Simulation summary

[HSE06] perovskite strontium ferrate(IV), Sb_Fe defect, 1 in 7 (remark: doubtful: it includes the strain energy of another functional's geometry): substitution energy = -1.49 eV
[PBEsol] ordered Mg0.25Zn0.75O (Cmmm, No. 65), Cd_Zn defect (site 2 of 2), 1 in 12: substitution energy = 1.21 eV
[HSE06] RhPdBi4 (P4/mmm), Pb substituting for Bi, 1 in 16: substitution energy = 0.29 eV
[optB88-vdW] SnGeSe2 (P3m1), Bi substituting for Ge (site 2 of 3), 1 in 9 (remark: doubtful: it includes the strain energy of another functional's geometry): substitution energy = 0.47 eV
[PET-OMAD-S (machine-learned potential)] TaWSSe3 (P-3m1), Sb substituting for Se (site 2 of 3), 1 in 18 (remark: doubtful: it includes the strain energy of another functional's geometry): substitution energy = 1.77 eV
[r2SCAN] SrVNiAs2 (I-4m2, No. 119), Zn_Ni defect, 1 in 5: substitution energy = 0.44 eV
[vdW-DF3-opt1] ordered Cd0.5Zn0.5Se (C2, No. 5), Cl_Se defect (next to 1 Cd and 3 Zn), 1 in 18 (remark: doubtful: it includes the strain energy of another functional's geometry): substitution energy = 0.42 eV
[HSE06] WAl5 (P6_322, No. 182), Fe_W defect, 1 in 6: substitution energy = 2.27 eV
[MS-B86bl] Cu2ZnSnSe4 (CZTSe) (I-42m, No. 121), Ca_Sn defect, 1 in 4 (remark: doubtful: it includes the strain energy of another functional's geometry): substitution energy = -1.61 eV
[PBEsol] cadmium germanium phosphide chalcopyrite, N_P defect, 1 in 16: substitution energy = 0.87 eV
[HSE06] Sr3GeO (Imma), As substituting for Ge, 1 in 8 (remark: doubtful: it includes the strain energy of another functional's geometry): substitution energy = -0.63 eV
[vdW-DF] Pt4S3Se3Te2 (P1, No. 1), Sb_Te defect (site 1 of 2), 1 in 4 (remark: doubtful: it includes the strain energy of another functional's geometry): substitution energy = 0.39 eV
[r2SCAN] KIBr2 (R-3m, No. 166), Se_Br defect, 1 in 14: substitution energy = 1.81 eV
[r2SCAN] wurtzite GaN (P63mc), Ca substituting for Ga, 1 in 18: substitution energy = 1.99 eV
[PBEsol] SrAg2GaSn (I4mm), Zn substituting for Ag, 1 in 10: substitution energy = -0.06 eV
[LDA] enargite-type copper thiophosphate, Pd_Cu defect (site 1 of 2), 1 in 12 (remark: doubtful: it includes the strain energy of another functional's geometry): substitution energy = 0.94 eV